rhombohedral MgZnSn2O6 (R3, No. 146), neutral missing Zn atom, 40-atom cell, chemical potentials of the pure elements | SevenNet-0 (machine-learned potential) | E_form: 4.94 eV